CrRh₂Te₄ in C2/m, #12; HISS; net moment: 0.58 μB/atom
Hf₅TaC₆, (010) thin film, roughly 15 Å in thickness, a {110} face of the cubic parent, outermost carbon substituted with germanium; HSE06 hybrid DFT; work function: 4.91 eV